DFT results

Within r²SCAN+rVV10, a neutral P atom on Si's site in hydrogen-terminated Si(001)-2×1 surface, in-plane strain +3.0% (positive = tensile) (2.51 nm² slab cell) is found to have a mean length of the P atom's bonds to the host (in the sixth atomic layer) of 2.37 Å, a mean length of the P atom's bonds to the host (in the ninth atomic layer) of 2.37 Å and a mean length of the P atom's bonds to the host (in the top atomic layer, without that site's H) of 2.34 Å. Within r²SCAN+rVV10, the reaction P (adatom) + Sb (top layer) → P (top layer) + Sb (adatom) (incorporation of an adatom) on clean Si(001)-2×1, with its top layer of Sb (2.36 nm² cell) (remark: includes a rearrangement of the surface) is found to have a mean length of the P atom's bonds to the host (in the top layer) of 2.35 Å. Within r²SCAN+rVV10, a neutral P atom on Si's site in clean Si(001)-2×1, with its top layer of As (2.36 nm² cell) is found to have a mean length of the P atom's bonds to the host (in the ninth atomic layer) of 2.35 Å. A neutral P atom on N's site in GaN(0001)-(2×2)-Ga_ad, clean surface (1.05 nm² slab cell) was studied in r²SCAN+rVV10 (remark: includes a rearrangement of the surface), where its mean length of the P atom's bonds to the host (in the fourth atomic layer) equals 2.34 Å.